## Ca,W co-doped antipolar orthorhombic Pbca HfO2 with 3.12% Ca and 3.12% W on the cation sites, stress-free, one quasi-random Hf30CaWO64 cell
r²SCAN+rVV10 results
remark: not checked against measurements
energy relative to the polar Pca21 phase: -20.4 meV per formula unit

## m-phase ZrO2 (P21/c) containing barium at 6.25% and tungsten at 6.25% of all cations, stress-free, one quasi-random Zr28Ba2W2O64 cell
r²SCAN+rVV10 results
remark: not checked against measurements
energy relative to the polar Pca21 phase: -15.2 meV per formula unit

## non-polar orthorhombic (Pbcn) HfO2 with La on 6.25% of the cation sites and compensating vacancies on 1.56% of the O sites, with the dopants filling adjacent cation planes in turn, normal to the polar phase's b axis, stress-free, Hf30La2O63 cell
r²SCAN results
remark: not checked against measurements
energy relative to the polar Pca21 phase: 30.0 meV per formula unit

## tetragonal (P42/nmc) Hf0.5Zr0.5O2 with Ho on 6.25% of the cation sites and compensating vacancies on 1.56% of the O sites, stress-free, one quasi-random Hf15Zr15Ho2O63 cell
GGA-PBEsol results
remark: the same calculation in r2SCAN+rVV10 missed its lab check
energy relative to the polar Pca21 phase: 18.3 meV per formula unit

## monoclinic (P21/c) HfO2 with Pr on 12.5% of the cation sites and compensating vacancies on 3.12% of the O sites, stress-free, one quasi-random Hf28Pr4O62 cell
r²SCAN results
remark: not checked against measurements; the polar phase is strongly distorted
energy relative to the polar Pca21 phase: -25.1 meV per formula unit

## antipolar orthorhombic (Pbca) ZrO2 with N on 1.56% of the anion sites and Cl on 1.56% of the anion sites, stress-free, Zr32O62NCl cell
HSE06 on r²SCAN+rVV10 geometries results
remark: not checked against measurements
energy relative to the polar Pca21 phase: -8.3 meV per formula unit

## Tb-doped monoclinic ZrO2 (P21/c) with Tb on 18.8% of cation sites and charge-compensating vacancies on 4.69% of O sites, stress-free, one quasi-random Zr26Tb6O61 cell
HSE06 on r²SCAN+rVV10 geometries results
remark: not checked against measurements; the polar phase is strongly distorted; a more distorted form of the stress-free polar phase is lower
energy relative to the polar Pca21 phase: -34.8 meV per formula unit

## Ca:Hf0.75Zr0.25O2 in the antipolar Pbca phase, 6.25 cation% Ca, with compensating V_O on 3.12% of O sites, stress-free, one quasi-random Hf23Zr7Ca2O62 cell
r²SCAN results
remark: not checked against measurements
energy relative to the polar Pca21 phase: -19.8 meV per formula unit